| Formula | Symmetry | System | Theory | Remark | Result |
|---|---|---|---|---|---|
| bilayer of α-In2Se3 (fourfold side up) on α-In2Se3 (fourfold side down) midway between AbBcA BaCcB and AbBcA CbAaC stacking | - | at +2% biaxial strain, sites lettered from the bottom, anions in capitals | HSE06-D3(BJ) on r2SCAN+rVV10 geometries | not checked against measurements; sensitive to the layer spacing, which this method didn't relax | total energy minus that of the AbBcA BaCcB-stacked structure 38.30 meV per unit cell |
| monoclinic HfO₂ | P2₁/c, #14 | interstitial lithium (Liᵢ), charge +1, no free-carrier scattering, 1e20 defects/cm³, averaged over directions | PBEsol (partly with r2SCAN force constants) + T-matrix and Boltzmann transport | the same calculation in r2SCAN missed its lab check on dopants that give free carriers; the defect's scattering is probably a little low; the host's anharmonic force constants fit less well than usual | κ_L at 200 K 19.0 W/m·K; κ_L at 400 K 8.95 W/m·K; κ_L at 600 K 6.07 W/m·K |
| dissociation of adsorbed CH₂CHCHC into CHCHCHC* and H* on Al-terminated θ-CuAl₂(001) | - | - | harmonic transition-state theory on RPBE//rev-vdW-DF2 | - | log10 of the rate constant of the forward reaction in s⁻¹ at 200 °C -0.1; log10 of the rate constant of the forward reaction in s⁻¹ at 300 °C 2.2; log10 of the rate constant of the forward reaction in s⁻¹ at 400 °C 3.9; log₁₀(k_−1/s⁻¹), reverse step, per site with θ = 1 for each reacting adsorbate, T = 300 °C 8.4 |
| beta-N₄Si₃ | P6₃/m, #176 | boron incorporated on the silicon sublattice (B_Si) | DD-RSH-CAM | the carriers may be the host's own; a charge may not be stable; this method missed its lab check | highest stable defect charge state 1 e |
| the gas-phase dissociative electron attachment e⁻ + MeNH2 → CH2NH2⁻ + H | - | parent molecule: methylamine | ωB97M-V//ωB97X-D3(BJ) | not checked against measurements | thermodynamic threshold (T = 0 K) 4.44 eV |
| a-Ga-Zn-O (cation ratio Ga:Zn = 1:2) | - | Zn atom (bonded to 4 O; 3.49 Å from the defect) at an O vacancy (charge 0; the missing O was bonded to 2 Ga and 1 Zn; nearest metals Ga at 1.6 Å, Ga at 1.6 Å, Zn at 2.9 Å, Zn at 3.4 Å and Zn at 3.4 Å) | HSE06 on r2SCAN geometries | such values missed their lab check; a learned potential made the glass; includes a lasting rearrangement of the glass | zinc-67 quadrupolar coupling C_Q -20.9 MHz |
| Σ35 (513)[11-2] symmetric tilt grain boundary in bcc W | - | - | PBEsol + Landauer transport | the same calculation in r2SCAN missed its lab check | specific resistance 1.25 fΩ m²; mean electron reflection probability 53.5 %; area-normalized Landauer conductance 0.4277 ×10¹⁵ S/m² |
| (101) face of alpha-cristobalite SiO₂ carrying 4.9 hydroxyls per square nanometre as single silanols | - | C atom (in C4H9AlO; bonded to O and 2 C) of the adsorbed product of the step O-AlMe(OiPr)* + H → O-AlMe(OCMe2)* + H2 (earlier: AlMe2(OiPr) monomer binds at O-H and loses Me as CH4), coverage 0.61 per nm² | r2SCAN on r2SCAN+rVV10 geometries | the product may have lower forms | atoms-in-molecules (AIM) charge on C in the ground state 0.51 e; C Bader charge (core-hole state, incl. hole charge) -0.34 e; site-resolved C spin moment in the electronic ground state 0.45 μ_B; spin magnetic moment localised on the carbon site with the core-level vacancy present 0.49 μ_B; screening electrons gained by the adsorbate with the core hole (Bader count, which overstates charge transfer) 0.10 |
| Si–Ge bond cleavage in SiHF₂-GeH₃ (a cluster model of SiGe) by HF in aqueous solution | - | 3 further explicit waters, etchant at 1 mol/L, associative path | ωB97M-V/C-PCM//B3LYP-D4 | this method missed its lab check; ωB97M-V's barriers for Ge and SiGe are far above those from measured etch rates | maximum Gibbs energy rise from the reactants or any minimum to a later transition state at 25 °C 75.8 kJ/mol; log10(k_Eyring/s⁻¹) per bond at 25 °C with 1 mol/L etchant -0.5 |
| amorphous InGaZnO4 of low density (4.75 g/cm³) | - | O atom (neighbours Ga at 1.86 Å (which has 4 O), Zn at 1.95 Å (4 O), In at 2.04 Å (5 O); 2.72 Å from the defect) at interstitial H (charge -1; as H on metal; nearest metals Ga at 1.7 Å, Zn at 1.7 Å, Zn at 3.4 Å, In at 3.6 Å and Zn at 3.6 Å) | LAK on r2SCAN geometries | such values missed their lab check; a learned potential made the glass; usually not the lowest form at this charge | nuclear quadrupole coupling constant C_Q of ¹⁷O 4.35 MHz; quadrupole asymmetry parameter η 0.54 |
| a-BN (sp²) | - | reaction B-N + NH3 → B-NH2 + H-N of one molecule with one B-N bond, at one 1.5 Å bond picked as typical, with the attacked B bonded to 3 N, and the leaving N to 3 B at angles of 114° and 115° to the bond | r2SCAN on r2SCAN+rVV10 geometries | barely checked against measurements; the glass is a bond-switching model; probably about 0.2 eV too low, to judge by coupled cluster on molecules; the highest of 2 saddles | reaction barrier measured from the free molecule and the empty glass 2.23 eV |
| cubic Cu | Fm3̄m, #225 | hafnium impurity atoms dissolved | PBEsol on r2SCAN geometries | the same calculation in r2SCAN missed its lab check on differences between solutes | equilibrium activation energy for diffusion by the vacancy mechanism, relative to its most stable site 1.71 eV |
| surface reaction AlClF₂* → AlF₂* + Cl* on the Al-terminated γ-TiAl(110) surface | - | - | rev-vdW-DF2 | this method missed its lab check | E_a from the adsorbed reactant 0.47 eV; transition-state energy referenced to the vapor-phase reactant -1.73 eV |
| the gas-phase reaction Y(C5Me5)3 → Y(C5Me5)2 + C5Me5 | - | - | a collision-limit estimate on r2SCAN-D4//PBE0-D3(BJ) | not checked against measurements | log10 of an upper bound on the high-pressure rate constant in s⁻¹ at 200 °C 2.3; log10 of an upper bound on the high-pressure rate constant in s⁻¹ at 300 °C 6.0; log10 of an upper bound on the high-pressure rate constant in s⁻¹ at 400 °C 8.6 |
| the aqueous reaction HF + GeH(OH)2(GeH3) → GeH4 + GeHF(OH)2 | - | undissociated molecules at 1 mol/L in pure water, no explicit solvent | PBE0-D3(BJ)/SMD//B3LYP-D4 | checked against only a few measurements; the continuum hydrates HF too weakly | change in Gibbs energy on reaction at 25 °C -37.2 kJ/mol |
| oxygen-deficient, yttrium-doped ZrO₂ in the polar Pca21 structure (compensating vacancies on 1.56% of O sites, dopants on 6.25% of cation sites and filling adjacent cation layers one by one along the c axis) | - | stress-free, Zr30Y2O63 cell, lowest unconstrained path found for polarization reversal in 32 formula units | r2SCAN+rVV10 | - | transition-state cell volume normalized per cation site 34.13 Å³; computed E_g (at the transition state) 4.3 eV |